Calculated properties

Q: What does DFT-r2SCAN give for ZrTi3Zn2N2 (space group Pm)?
A: The mean interatomic distance between titanium and its 3 nearest neighbouring atoms is 2.088 Å and the mean interatomic distance between zirconium and its 3 nearest neighbouring atoms is 2.245 Å.